First-principles data

Sr2FeSnO6 [P4/mmm]
functional: r2SCAN+U
Im ε_inter at ħω = 3 eV: 5.0
Im ε_inter at ħω = 5 eV: 1.1

MoZn [P21/m]
functional: r2SCAN meta-GGA
magnitude of the Zn quadrupole coupling constant: 11.4 MHz
maximum zinc nuclear quadrupole resonance (NQR) frequency: 3.02 MHz